SiO2 (nitrided) on SiC (4H polytype, polar planes), N atom (bonded to 3 Si at 1.78 to 1.80 Å; 2.8 Å from the defect's centre; 1.0 Å into the 4H-SiC from the interface at the C face (000-1) of 4H-SiC) at interstitial H (charge -1; 0.5 Å into the amorphous SiO2 from the interface at the C face (000-1) of 4H-SiC) in a stack by hybrid DFT (HSE06) (remark: one small model of the interface; its carriers may lie in a trap of the stack's own; the H stays a proton, with its electrons on the stack's own atoms) -> IAO-derived net atomic charge q(N) in the ground state -1.03 e